Calculated properties

We ran ωB97X-D3(BJ) on the gas-phase abstraction from the aluminum complex Al(N(CH3)2)3 by O, yielding Al(CH3NCH2)(N(CH3)2)2 and OH and found that its q_Hirshfeld(Al) in product 1 is 0.59 e, its new O–H bond length in the second product is 0.98 Å, its Mayer's bond order for the new oxygen-hydrogen bond in the second-listed product is 0.99 and its Hirshfeld (stockholder) charge on the second product's O atom is -0.17 e.